Calculated properties

- In on Al's site near the interface of Al2O3 on As-terminated In0.5Ga0.5As(001), 0.4 Å into the amorphous Al2O3 from interface 1, the upper As-terminated (001) face of In0.5Ga0.5As against Al2O3, at a site bonded to 4 O: HISS (remark: one site in one model; one charge is only metastable; the glass itself may hold the carrier; includes a wider rearrangement of the stack; not converged with the cell's size; the same calculation in HSE06 missed its lab check) 0/-1 trap level above the In0.5Ga0.5As valence band edge 1.01 eV